{"compound": "wurtzite MgTe", "system": "under biaxial strain of +1.5% in the (0001) plane, other dimensions fixed", "method": "DFT-r2SCAN", "energy difference ΔE with respect to the unstrained lattice [meV atom⁻¹]": 4.030, "half-trace of the in-plane stress tensor (compression negative) [GPa]": 1.244}
{"compound": "double perovskite Sr2AlTaO6", "space_group": "Fm-3m", "system": "+3% biaxial strain in the (110) plane", "method": "DFT-r2SCAN", "energy difference ΔE with respect to the unstrained lattice [meV atom⁻¹]": 24.36, "half-trace of the in-plane stress tensor (compression negative) [GPa]": 10.47}
{"compound": "cubic MgO₂", "system": "(001) plane strained biaxially by -3%", "method": "AM05", "energy difference ΔE with respect to the unstrained lattice [meV atom⁻¹]": 16.00, "half-trace of the in-plane stress tensor (compression negative) [GPa]": -9.321}
{"compound": "CaS₃", "space_group": "Aea2", "system": "(001) plane strained biaxially by -0.75%", "method": "vdW-DF2", "energy difference ΔE with respect to the unstrained lattice [meV atom⁻¹]": 0.510, "half-trace of the in-plane stress tensor (compression negative) [GPa]": -0.461}
{"compound": "orthorhombic NiGe", "space_group": "Pnma", "system": "+3% [010] uniaxial strain, lateral dimensions fixed", "method": "SevenNet-0 (machine-learned potential)", "energy difference ΔE with respect to the unstrained lattice [meV atom⁻¹]": 6.120, "σ_uniaxial (tensile > 0) [GPa]": 4.723}
{"compound": "WO₃", "space_group": "Pbcn", "system": "ε_[100] = -1%, uniaxial", "method": "CHGNet 0.3.0 (machine-learned potential)", "energy difference ΔE with respect to the unstrained lattice [meV atom⁻¹]": 0.704, "σ_uniaxial (tensile > 0) [GPa]": -1.444}
{"compound": "SrCaAuSb", "space_group": "F-43m", "system": "-0.75% uniaxial strain along [100]", "method": "r2SCAN+rVV10", "energy difference ΔE with respect to the unstrained lattice [meV atom⁻¹]": 0.295, "σ_uniaxial (tensile > 0) [GPa]": -0.407}
{"compound": "half-Heusler PdTiGe", "system": "(110) plane strained biaxially by +1.5%", "method": "DFT (LDA)", "energy difference ΔE with respect to the unstrained lattice [meV atom⁻¹]": 5.451, "half-trace of the in-plane stress tensor (compression negative) [GPa]": 3.706}
{"compound": "TlCdRhCl6", "space_group": "P312", "system": "-0.5% biaxial strain in the (10-10) plane", "method": "DFT-r2SCAN", "energy difference ΔE with respect to the unstrained lattice [meV atom⁻¹]": 0.135, "half-trace of the in-plane stress tensor (compression negative) [GPa]": -0.149}
{"compound": "ZrHfBa₂O₆", "space_group": "Fm3̄m", "system": "(001) plane strained biaxially by -1%", "method": "DFT-r2SCAN", "energy difference ΔE with respect to the unstrained lattice [meV atom⁻¹]": 3.806, "half-trace of the in-plane stress tensor (compression negative) [GPa]": -3.967}
{"compound": "Au3Ag2", "space_group": "C2/m", "system": "-2.4% biaxial strain in the (001) plane", "method": "DFT-r2SCAN", "remark": "doubtful", "energy difference ΔE with respect to the unstrained lattice [meV atom⁻¹]": 6.705}
{"compound": "ZnS", "space_group": "P6₃mc", "system": "(0001) plane strained biaxially by +1%", "method": "Stillinger-Weber (force field)", "energy difference ΔE with respect to the unstrained lattice [meV atom⁻¹]": 1.153, "half-trace of the in-plane stress tensor (compression negative) [GPa]": 0.921}
{"compound": "PbSnTe2", "space_group": "R3m", "system": "+2.4% uniaxial strain along [1-100], other dimensions held", "method": "DFT-PBEsol", "energy difference ΔE with respect to the unstrained lattice [meV atom⁻¹]": 3.279, "σ_uniaxial (tensile > 0) [GPa]": 1.306}
{"compound": "SnCdAg₂S₄", "space_group": "Pm", "system": "ε_[100] = +4.5%, uniaxial", "method": "GAM", "energy difference ΔE with respect to the unstrained lattice [meV atom⁻¹]": 7.295, "σ_uniaxial (tensile > 0) [GPa]": 1.982}
{"compound": "Ga2AlBP4", "space_group": "Amm2", "system": "-4.5% uniaxial strain along [010], other dimensions held", "method": "DFT-PBEsol", "energy difference ΔE with respect to the unstrained lattice [meV atom⁻¹]": 24.09, "σ_uniaxial (tensile > 0) [GPa]": -9.892}
{"compound": "PdBaGe₃", "space_group": "I4mm", "system": "ε_[110] = -1%, uniaxial", "method": "SevenNet-l3i5 (machine-learned potential)", "energy difference ΔE with respect to the unstrained lattice [meV atom⁻¹]": 0.291, "σ_uniaxial (tensile > 0) [GPa]": -0.421}
{"compound": "Al₃RhIr₂", "space_group": "Cmmm", "system": "(001) plane strained biaxially by -1%", "method": "SCAN+rVV10", "energy difference ΔE with respect to the unstrained lattice [meV atom⁻¹]": 3.636, "half-trace of the in-plane stress tensor (compression negative) [GPa]": -4.218}
{"compound": "ZnHgTe₂", "space_group": "P4̄m2", "system": "(001) plane strained biaxially by -3%", "method": "PET-OMat-S (machine-learned potential)", "energy difference ΔE with respect to the unstrained lattice [meV atom⁻¹]": 8.659, "half-trace of the in-plane stress tensor (compression negative) [GPa]": -1.435}
{"compound": "4H-SiC", "system": "ε_[112̄0] = +2.4%, uniaxial", "method": "GFN1-xTB (tight binding)", "energy difference ΔE with respect to the unstrained lattice [meV atom⁻¹]": 6.928, "σ_uniaxial (tensile > 0) [GPa]": 8.135}
{"compound": "Cs2LiInF6", "space_group": "P-3m1", "system": "+0.75% shear strain between [11-20] and [0001]", "method": "PET-OMAD-S (machine-learned potential)", "energy difference ΔE with respect to the unstrained lattice [meV atom⁻¹]": 0.013, "shear stress [GPa]": 0.034}
{"compound": "Bi₂Ca₂Sr₂S", "space_group": "I4/mmm", "system": "ε_[001] = -4.5%, uniaxial", "method": "DFT-r2SCAN", "energy difference ΔE with respect to the unstrained lattice [meV atom⁻¹]": 20.23, "σ_uniaxial (tensile > 0) [GPa]": -4.466}
{"compound": "zinc-blende AlP", "space_group": "F-43m", "system": "-0.5% biaxial strain in the (110) plane", "method": "OFR2", "energy difference ΔE with respect to the unstrained lattice [meV atom⁻¹]": 0.654, "half-trace of the in-plane stress tensor (compression negative) [GPa]": -0.904}
{"compound": "pyrite-type SiN₂", "system": "+2% [111] uniaxial strain, lateral dimensions fixed", "method": "DFT-PBEsol", "energy difference ΔE with respect to the unstrained lattice [meV atom⁻¹]": 7.493, "σ_uniaxial (tensile > 0) [GPa]": 16.22}
{"compound": "α-B", "space_group": "R3̄m", "system": "(0001) plane strained biaxially by -1.2%", "method": "DFT-r2SCAN", "energy difference ΔE with respect to the unstrained lattice [meV atom⁻¹]": 3.815, "half-trace of the in-plane stress tensor (compression negative) [GPa]": -7.262}